NbMoS3Se (P1); GFN1-xTB (tight binding); atomic volume: 16.9 Å³ per atom
monoclinic ordered BeHg₀.₅Zn₀.₅Te₂ (#8); r2SCAN meta-GGA; atomic volume: 27.2 Å³ per atom
orthorhombic MgZrRh (#62); r2SCAN meta-GGA; atomic volume: 18.2 Å³ per atom
tetragonal SrLa₃Mg₂ (#123); DFT (PBEsol); atomic volume: 34.2 Å³ per atom
tetragonal BaCaSb (#129); PET-OMat-S (machine-learned potential); atomic volume: 38.0 Å³ per atom
monoclinic Mg₂PdAu₈ (#12); DFT (PBEsol); atomic volume: 16.7 Å³ per atom
monoclinic ordered Zn₀.₅Cd₀.₂₅Hg₀.₂₅Te₀.₂₅Se₀.₇₅ (#8); SevenNet-0+D3(BJ) (machine-learned potential); atomic volume: 27.1 Å³ per atom
monoclinic VSeSH (#6); vdW-DF2; atomic volume: 16.0 Å³ per atom
Ta5Pt (Cmmm); r2SCAN+D3(BJ)-ATM; atomic volume: 17.3 Å³ per atom
tetragonal ordered HgS₀.₄Te₀.₆ (#119); DFT-LDA; atomic volume: 30.0 Å³ per atom
tetragonal MgAg₂I₄ (#121); GFN1-xTB (tight binding); atomic volume: 36.8 Å³ per atom
monoclinic Y₃Ag₂Al (#12); HSE06 hybrid DFT; atomic volume: 24.1 Å³ per atom
In2AlGaSe3Te (Pm); HSE06+D3(BJ); atomic volume: 27.0 Å³ per atom
Hf5ZrB3N2 (P1); r2SCAN meta-GGA; atomic volume: 14.2 Å³ per atom
Sc3Zn4Al2 (C2/m); DFT (PBEsol); atomic volume: 17.2 Å³ per atom
ZrNi6Sb (P4/mmm); r2SCAN meta-GGA; atomic volume: 12.7 Å³ per atom
monoclinic ordered Hf₂.₅Ti₀.₅Rh₄In (#10); DFT (PBEsol); atomic volume: 16.5 Å³ per atom
monoclinic Rh₄NiZn (#12); r2SCAN+rVV10; atomic volume: 13.0 Å³ per atom
trigonal ZrPd₂O₆ (#162); r2SCAN meta-GGA; atomic volume: 11.3 Å³ per atom
Ba2Mg2PbGe (Imma); DFT (PBEsol); atomic volume: 30.5 Å³ per atom
monoclinic Sn₂PtS₆ (#12); PET-OMat-S+D3(BJ) (machine-learned potential); atomic volume: 20.7 Å³ per atom
rhombohedral ordered K₂.₅Li₀.₅Sb₀.₅As₀.₅ (#160); DFT (PBEsol); atomic volume: 34.3 Å³ per atom
L12 FePd3 (Pm-3m); DFT (PBEsol); atomic volume: 14.0 Å³ per atom
Mo2WMn6Si3 (C2/m); PET-OMat-S (machine-learned potential); atomic volume: 12.1 Å³ per atom